{"formula": "indium gallium aluminum phosphide (In2Ga2AlP5)", "sg": "#44", "xc": "GGA-PBEsol", "Vickers hardness (empirical model) [GPa]": 6.304, "longitudinal sound velocity v_l (polycrystalline) [km/s]": 5.670, "v_t (polycrystal) [km/s]": 3.178, "θ_D from elastic constants [K]": 375.1}
{"formula": "Al6As5N", "sg": "#157", "xc": "GGA-PBEsol", "Vickers hardness (empirical model) [GPa]": 6.515, "longitudinal sound velocity v_l (polycrystalline) [km/s]": 6.116, "v_t (polycrystal) [km/s]": 3.372, "θ_D from elastic constants [K]": 411.7}